{"formula": "reaction Co(acac)2* → Co(acac)* + acac* on Co/Si-terminated CoSi(100) precovered with 14.1 Si per nm²", "case": "1.56 nm² cell, acac: acetylacetonate", "xc": "harmonic transition-state theory on RPBE//rev-vdW-DF2", "remark": "the surface itself rearranges; an adsorbed state may be short-lived; DFT didn't follow the whole path; may be too fast, as any rise to the separated fragments isn't counted; the reactant is unbound in this method, so this means little", "log10 of the forward rate constant in s⁻¹ at 200 °C": 8.3, "log10 of the forward rate constant in s⁻¹ at 300 °C": 9.2, "log10 of the forward rate constant in s⁻¹ at 400 °C": 9.8}
{"formula": "the reaction Al(N(CH3)2)2(Cp)* → Al(N(CH3)2)(Cp)* + N(CH3)2* on Al/Rh-terminated RhAl(110)", "xc": "harmonic transition-state theory on optB88-vdW//rev-vdW-DF2", "remark": "the same calculation in rev-vdW-DF2 missed its lab check on barriers; an adsorbate's ring lies on the surface, and has nearly left its metal", "log10 of the forward rate constant in s⁻¹ at 200 °C": 9.2, "log10 of the forward rate constant in s⁻¹ at 300 °C": 10.2, "log10 of the forward rate constant in s⁻¹ at 400 °C": 10.9}
{"formula": "the reaction Al(dmap)Cl* → Al(dmap)* + Cl* on Al/Cu-terminated θ-CuAl2(101)", "case": "dmap: 1-dimethylamino-2-propoxide", "xc": "harmonic transition-state theory on rev-vdW-DF2", "remark": "this method missed its lab check on barriers", "log10 of the forward rate constant in s⁻¹ at 200 °C": 7.1, "log10 of the forward rate constant in s⁻¹ at 300 °C": 8.1, "log10 of the forward rate constant in s⁻¹ at 400 °C": 8.8, "base-10 logarithm of the per-site reverse rate constant in s⁻¹ at 300 °C and unit coverages": 9.9}
{"formula": "the reaction Ti(N(CH3)2)3(Cp)* → Ti(cyclo[CCHCHCHCH])(N(CH3)2)3* + H* on Si-terminated C54-TiSi2(111) precovered with 7.7 CH3 per nm²", "case": "1.82 nm² cell", "xc": "harmonic transition-state theory on r2SCAN+rVV10//rev-vdW-DF2", "remark": "the same calculation in rev-vdW-DF2 missed its lab check on clean surfaces' barriers; the surface itself rearranges; an adsorbed state may be short-lived; the barrier may be too high, as the path starts above the reactants' lowest state; the layer rearranges into a higher form than its reference, and a lower one may exist; may be too fast, as any rise to the separated fragments isn't counted", "log10 of the forward rate constant in s⁻¹ at 200 °C": -18.2, "log10 of the forward rate constant in s⁻¹ at 300 °C": -13.2, "log10 of the forward rate constant in s⁻¹ at 400 °C": -9.7}
{"formula": "the reaction Al(C2H5)2F* → Al(C2H5)F* + C2H5* on Al-terminated D023-ZrAl3(110)", "xc": "harmonic transition-state theory on r2SCAN+rVV10//rev-vdW-DF2", "remark": "the same calculation in rev-vdW-DF2 missed its lab check on barriers", "log10 of the forward rate constant in s⁻¹ at 200 °C": 12.2, "log10 of the forward rate constant in s⁻¹ at 300 °C": 12.2, "log10 of the forward rate constant in s⁻¹ at 400 °C": 12.3, "base-10 logarithm of the per-site reverse rate constant in s⁻¹ at 300 °C and unit coverages": 12.0, "log10 of the reactive sticking coefficient at 300 °C": 0.0}
{"formula": "reaction MoH2Cp2* → MoH2(cyclo[CCHCHCHCH])(Cp)* + H* on Mo(111)", "xc": "harmonic transition-state theory on optB88-vdW//rev-vdW-DF2", "remark": "the same calculation in rev-vdW-DF2 missed its lab check on barriers; an adsorbate's ring lies on the surface, and has nearly left its metal; it probably has a faster way to split; only an estimate, as no saddle converged; further bonds break past the saddle", "log10 of the forward rate constant in s⁻¹ at 200 °C": 1.4, "log10 of the forward rate constant in s⁻¹ at 300 °C": 3.5, "log10 of the forward rate constant in s⁻¹ at 400 °C": 5.0, "base-10 logarithm of the per-site reverse rate constant in s⁻¹ at 300 °C and unit coverages": -0.7}
{"formula": "Mo(NH)F4_ads + H_ads → Mo(NH)F3_ads + HF_ads on Mo2N(001) (β phase, Mo/N-terminated)", "xc": "harmonic transition-state theory on RPBE//rev-vdW-DF2", "remark": "only an estimate, as no saddle converged", "log10 of the forward rate constant in s⁻¹ at 200 °C, per site at unit coverages": -7.0, "log10 of the forward rate constant in s⁻¹ at 300 °C, per site at unit coverages": -3.3, "log10 of the forward rate constant in s⁻¹ at 400 °C, per site at unit coverages": -0.7}
{"formula": "Ru(CH2CHCHCH2)(CO)3* → Ru(CO)3* + CH2CHCHCH2* on NH-precovered Ru(0001) (7.5 NH/nm²)", "case": "lateral cell area: 1.59 nm²", "xc": "harmonic transition-state theory on rev-vdW-DF2", "remark": "this method missed its lab check on clean surfaces' barriers; a ligand is bound by another atom than usual; the layer has a lower arrangement that the search missed; no saddle, and the path may rise further; may be too fast, as any rise to the separated fragments isn't counted", "log10 of the forward rate constant in s⁻¹ at 200 °C": 3.2, "log10 of the forward rate constant in s⁻¹ at 300 °C": 5.4, "log10 of the forward rate constant in s⁻¹ at 400 °C": 6.9}
{"formula": "CH3C(CH3)NH(ads) → CH3C(CH2)NH(ads) + H(ads) on HfN(100) with mixed Hf/N termination", "xc": "harmonic transition-state theory on rev-vdW-DF2", "remark": "this method missed its lab check on barriers; the barrier may be far too high, as the path may not begin at the reactant's lowest pose", "log10 of the forward rate constant in s⁻¹ at 200 °C": 4.1, "log10 of the forward rate constant in s⁻¹ at 300 °C": 5.8, "log10 of the forward rate constant in s⁻¹ at 400 °C": 7.0, "base-10 logarithm of the per-site reverse rate constant in s⁻¹ at 300 °C and unit coverages": 0.3, "log10 of the reactive sticking coefficient at 300 °C": 0.0}
{"formula": "the reaction Ir(CH2CHCH2)* → Ir(CH2CCH2)* + H* on Ir(111) precovered with 5.8 N per nm²", "case": "1.03 nm² cell", "xc": "harmonic transition-state theory on optB88-vdW//rev-vdW-DF2", "remark": "the same calculation in rev-vdW-DF2 missed its lab check on clean surfaces' barriers; the barrier may be too low, as DFT didn't follow the whole path; DFT didn't follow the whole path", "log10 of the forward rate constant in s⁻¹ at 200 °C": -1.9, "log10 of the forward rate constant in s⁻¹ at 300 °C": 0.9, "log10 of the forward rate constant in s⁻¹ at 400 °C": 2.9, "base-10 logarithm of the per-site reverse rate constant in s⁻¹ at 300 °C and unit coverages": 8.6}
{"formula": "HBr* scission (→ Br* + H*) on HfSi(210), Si-terminated, with lattice parameters b < c < a", "xc": "harmonic transition-state theory on rev-vdW-DF2", "remark": "this method missed its lab check on barriers; the saddle is mainly another motion than the bond's breaking", "log10 of the forward rate constant in s⁻¹ at 200 °C": 12.9, "log10 of the forward rate constant in s⁻¹ at 300 °C": 12.9, "log10 of the forward rate constant in s⁻¹ at 400 °C": 12.9, "base-10 logarithm of the per-site reverse rate constant in s⁻¹ at 300 °C and unit coverages": 0.5, "log10 of the reactive sticking coefficient at 300 °C": 0.0}
{"formula": "reaction Al(C2H5)3Cl* + TiCpCl2* → Ti(C2H5)CpCl2* + Al(C2H5)2Cl* on Al-terminated Al3Ti(110)", "xc": "harmonic transition-state theory on RPBE//rev-vdW-DF2", "remark": "only an estimate, as no saddle converged", "log10 of the forward rate constant in s⁻¹ at 200 °C, per site at unit coverages": -6.5, "log10 of the forward rate constant in s⁻¹ at 300 °C, per site at unit coverages": -3.3, "log10 of the forward rate constant in s⁻¹ at 400 °C, per site at unit coverages": -1.0}
{"formula": "reaction Rh(C2H4)2(Cp)* → Rh(C2H4)2* + (Cp)* on Rh(111) precovered with 1.9 (Cp) per nm²", "case": "lateral cell area: 1.57 nm²", "xc": "harmonic transition-state theory on r2SCAN+rVV10//rev-vdW-DF2", "remark": "the same calculation in rev-vdW-DF2 missed its lab check on clean surfaces' barriers; the energy of spin polarization is rev-vdW-DF2's; only an estimate, as no saddle converged; the slab's lower magnetic state isn't used; may be too fast, as any rise to the separated fragments isn't counted", "log10 of the forward rate constant in s⁻¹ at 200 °C": 3.7, "log10 of the forward rate constant in s⁻¹ at 300 °C": 5.3, "log10 of the forward rate constant in s⁻¹ at 400 °C": 6.4}
{"formula": "the reaction SiI2CH3* → SiICH3* + I* on Mo/Si-terminated tetragonal MoSi2(110)", "xc": "harmonic transition-state theory on rev-vdW-DF2", "remark": "this method missed its lab check on barriers; further bonds break past the saddle", "log10 of the forward rate constant in s⁻¹ at 200 °C": 11.2, "log10 of the forward rate constant in s⁻¹ at 300 °C": 11.6, "log10 of the forward rate constant in s⁻¹ at 400 °C": 11.8, "base-10 logarithm of the per-site reverse rate constant in s⁻¹ at 300 °C and unit coverages": 13.1}
{"formula": "AlH(CH3)2* dissociation to AlH(CH3)* and CH3* on the Al-terminated RuAl(100) surface at a precoverage of 5.6 Cl nm⁻²", "case": "lateral cell area: 1.07 nm²", "xc": "harmonic transition-state theory on optB88-vdW//rev-vdW-DF2", "remark": "the same calculation in rev-vdW-DF2 missed its lab check on clean surfaces' barriers; the barrier may be too high, as the path starts above the reactants' lowest state; the search may have missed a lower arrangement of the layer; no saddle was found on the path", "log10 of the forward rate constant in s⁻¹ at 200 °C": 6.0, "log10 of the forward rate constant in s⁻¹ at 300 °C": 7.5, "log10 of the forward rate constant in s⁻¹ at 400 °C": 8.5, "base-10 logarithm of the per-site reverse rate constant in s⁻¹ at 300 °C and unit coverages": 6.4, "log10 of the reactive sticking coefficient at 300 °C, neglecting site blocking by the layer": 0.0}
{"formula": "loss of one H atom from adsorbed CH3N(C)CH2CH(CH3)O to the Ni(111) surface, leaving CH3N(C)CH2C(CH3)O* and H*", "xc": "harmonic transition-state theory on RPBE//rev-vdW-DF2", "log10 of the forward rate constant in s⁻¹ at 200 °C": 2.8, "log10 of the forward rate constant in s⁻¹ at 300 °C": 4.8, "log10 of the forward rate constant in s⁻¹ at 400 °C": 6.1, "base-10 logarithm of the per-site reverse rate constant in s⁻¹ at 300 °C and unit coverages": 7.9}
{"formula": "reaction Ti(NH3)Cp2* → Ti(NH2)Cp2* + H* on N/Ti-terminated TiN(100)", "xc": "harmonic transition-state theory on r2SCAN+rVV10//rev-vdW-DF2", "remark": "the same calculation in rev-vdW-DF2 missed its lab check on barriers; the barrier may be far too high, as the path may not begin at the reactant's lowest pose", "log10 of the forward rate constant in s⁻¹ at 200 °C": 5.3, "log10 of the forward rate constant in s⁻¹ at 300 °C": 6.6, "log10 of the forward rate constant in s⁻¹ at 400 °C": 7.5, "base-10 logarithm of the per-site reverse rate constant in s⁻¹ at 300 °C and unit coverages": -2.4}
{"formula": "reaction AlCpI2* → AlI2* + (Cp)* on Al-terminated NiAl(100)", "xc": "harmonic transition-state theory on r2SCAN+rVV10//rev-vdW-DF2", "remark": "the same calculation in rev-vdW-DF2 missed its lab check on barriers; an adsorbate's ring lies on the surface, and has nearly left its metal", "log10 of the forward rate constant in s⁻¹ at 200 °C": 13.0, "log10 of the forward rate constant in s⁻¹ at 300 °C": 13.1, "log10 of the forward rate constant in s⁻¹ at 400 °C": 13.1}
{"formula": "the reaction AlH3(N(CH3)3)* → AlH2(N(CH3)3)* + H* on Al/Cu-terminated η2-CuAl(001) (axes b < c < a)", "xc": "harmonic transition-state theory on optB88-vdW//rev-vdW-DF2", "remark": "the same calculation in rev-vdW-DF2 missed its lab check on barriers", "log10 of the forward rate constant in s⁻¹ at 200 °C": 6.6, "log10 of the forward rate constant in s⁻¹ at 300 °C": 7.8, "log10 of the forward rate constant in s⁻¹ at 400 °C": 8.7, "base-10 logarithm of the per-site reverse rate constant in s⁻¹ at 300 °C and unit coverages": 9.0, "log10 of the reactive sticking coefficient at 300 °C": 0.0}
{"formula": "reaction Ta(N(CH3)2)5* + H* → Ta(N(CH3)2)4* + HN(CH3)2* on N-terminated ε-TaN(10-11)", "xc": "harmonic transition-state theory on optB88-vdW//rev-vdW-DF2", "remark": "the same calculation in rev-vdW-DF2 missed its lab check on barriers; the barrier may be far too high, as the path may not begin at the reactant's lowest pose; only an estimate, as no saddle converged", "log10 of the forward rate constant in s⁻¹ at 200 °C, per site at unit coverages": -4.0, "log10 of the forward rate constant in s⁻¹ at 300 °C, per site at unit coverages": -0.8, "log10 of the forward rate constant in s⁻¹ at 400 °C, per site at unit coverages": 1.4, "base-10 logarithm of the per-site reverse rate constant in s⁻¹ at 300 °C and unit coverages": -14.8}
{"formula": "reaction Ni(CH2CHCH2)(Cp)* → Ni(CH2CCH2)(Cp)* + H* on Ni-terminated δ-Ni2Si(100) (axes b < a < c) precovered with 3.8 Cl per nm²", "case": "lateral cell area: 1.05 nm²", "xc": "harmonic transition-state theory on rev-vdW-DF2", "remark": "this method missed its lab check on clean surfaces' barriers; the layer rearranges into a higher form than its reference, and a lower one may exist; may be too fast, as any rise to the separated fragments isn't counted", "log10 of the forward rate constant in s⁻¹ at 200 °C": -0.1, "log10 of the forward rate constant in s⁻¹ at 300 °C": 2.2, "log10 of the forward rate constant in s⁻¹ at 400 °C": 3.9, "log10 of the reactive sticking coefficient at 300 °C, neglecting site blocking by the layer": 0.0}
{"formula": "reaction Ni(dmap)2* → Ni(dmap)* + dmap* on Ni/Si-terminated NiSi(111) precovered with 2.6 H per nm²", "case": "1.54 nm² cell, dmap: 1-dimethylamino-2-propoxide", "xc": "harmonic transition-state theory on optB88-vdW//rev-vdW-DF2", "remark": "the same calculation in rev-vdW-DF2 missed its lab check on clean surfaces' barriers; may be too fast, as any rise to the separated fragments isn't counted", "log10 of the forward rate constant in s⁻¹ at 200 °C": 10.1, "log10 of the forward rate constant in s⁻¹ at 300 °C": 10.6, "log10 of the forward rate constant in s⁻¹ at 400 °C": 11.0, "log10 of the reactive sticking coefficient at 300 °C, neglecting site blocking by the layer": 0.0}
{"formula": "the reaction CHC* → C2* + H* on Al-terminated Ni2Al3(10-11)", "xc": "harmonic transition-state theory on optB88-vdW//rev-vdW-DF2", "remark": "the same calculation in rev-vdW-DF2 missed its lab check on barriers", "log10 of the forward rate constant in s⁻¹ at 200 °C": 3.9, "log10 of the forward rate constant in s⁻¹ at 300 °C": 5.5, "log10 of the forward rate constant in s⁻¹ at 400 °C": 6.7, "base-10 logarithm of the per-site reverse rate constant in s⁻¹ at 300 °C and unit coverages": 6.2}
{"formula": "the reaction Si3H8* → SiH3SiHSiH3* + H* on Si-terminated Mo3Si(110) precovered with 3.7 N(CH3)2 per nm²", "case": "1.35 nm² cell", "xc": "harmonic transition-state theory on optB88-vdW//rev-vdW-DF2", "remark": "the same calculation in rev-vdW-DF2 missed its lab check on clean surfaces' barriers; the layer rearranges into a higher form than its reference, and a lower one may exist; an adsorbate has partly split; the search may have missed a lower arrangement of the layer", "log10 of the forward rate constant in s⁻¹ at 200 °C": 11.9, "log10 of the forward rate constant in s⁻¹ at 300 °C": 12.2, "log10 of the forward rate constant in s⁻¹ at 400 °C": 12.3, "base-10 logarithm of the per-site reverse rate constant in s⁻¹ at 300 °C and unit coverages": 8.5}